First-principles data

r2SCAN predicts that Li2YSbTeSe3 (Pm) has a Te–neighbour distance averaged over the 6 closest atoms of 3.038 Å and a Se–neighbour distance averaged over the 6 closest atoms of 2.893 Å.
r2SCAN gives SrCaSn2TeS3 (Pm) a Te–neighbour distance averaged over the 6 closest atoms of 3.203 Å and a S–neighbour distance averaged over the 6 closest atoms of 3.048 Å.
r2SCAN predicts that Rb2AcYTeS3 (Pm) has a Te–neighbour distance averaged over the 6 closest atoms of 3.331 Å and a S–neighbour distance averaged over the 6 closest atoms of 3.200 Å.
PBEsol gives Sn2Ge3Se2TeS2 (Cm) a Te–neighbour distance averaged over the 6 closest atoms of 2.976 Å and a S–neighbour distance averaged over the 6 closest atoms of 2.851 Å.
r2SCAN gives Y6P3TeS2 (C2/m) a Te–neighbour distance averaged over the 6 closest atoms of 3.027 Å and a S–neighbour distance averaged over the 6 closest atoms of 2.899 Å.
PBEsol predicts that Y2Tl2Te3S (Cm) has a Te–neighbour distance averaged over the 6 closest atoms of 3.200 Å and a S–neighbour distance averaged over the 6 closest atoms of 3.063 Å.
r2SCAN gives PbSnTeSe (P21/m) a Te–neighbour distance averaged over the 6 closest atoms of 3.209 Å.
PBEsol predicts that AgInTeSe (P1) has a Te–neighbour distance averaged over the 6 closest atoms of 2.937 Å.
r2SCAN predicts that K2SnHfTe4 (P2/m) has a Te–neighbour distance averaged over the 6 closest atoms of 3.283 Å.
r2SCAN gives SrCaSn2Te2S2 (P2/m) a Te–neighbour distance averaged over the 6 closest atoms of 3.116 Å and a S–neighbour distance averaged over the 6 closest atoms of 3.116 Å.
r2SCAN predicts that SrCa3Te3S (Amm2) has a Te–neighbour distance averaged over the 6 closest atoms of 3.188 Å.
r2SCAN gives Sr6Te5Se (C2/m) a Te–neighbour distance averaged over the 6 closest atoms of 3.338 Å.
r2SCAN predicts that Pb3CdTeS3 (Pmmm) has a Te–neighbour distance averaged over the 6 closest atoms of 3.125 Å.
r2SCAN gives Rb2LaBiTe3S (Pm) a Te–neighbour distance averaged over the 6 closest atoms of 3.426 Å and a S–neighbour distance averaged over the 6 closest atoms of 3.287 Å.
r²SCAN+D3(BJ) predicts that Po3TeSe8 (P2/m) has a Te–neighbour distance averaged over the 6 closest atoms of 2.829 Å and a Po–neighbour distance averaged over the 6 closest atoms of 2.879 Å.
r2SCAN predicts that MgPb2SnTe2S2 (P2/m) has a Te–neighbour distance averaged over the 6 closest atoms of 3.053 Å and a S–neighbour distance averaged over the 6 closest atoms of 3.049 Å.